Computed values

Task: estimate the r2SCAN meta-GGA result for RbBe2(BO3)F2 in R32, rhombohedral.
Answer: density 2.96 g/cm3, decomposition energy (negative if stable) -31 meV per atom and cohesive energy of the solid 5.80 eV per atom

Q: What does spin-polarised G₀W₀@r2SCAN (with r2SCAN+U's spin-orbit coupling added) give for Ni3O4 in Cmmm, orthorhombic (start: r²SCAN)?
A: The QP gap Eg (G0W0/r2SCAN, with spin-orbit interaction) is 1.27 eV, the conduction band edge spin splitting (r2SCAN+G0W0 with SOC) is 0.00 eV and the energy of the lowest unoccupied d level above the conduction band minimum (G0W0 on r2SCAN, with SOC) is 0.00 eV.